Ge3Sn2SiN8 in Pm, #6 was studied in vdW-DF-C09, where its ΔH_mix relative to Ge3Si3N8 (Pm) and Ge3Sn3N8 (Pm) equals 18.48 meV per atom.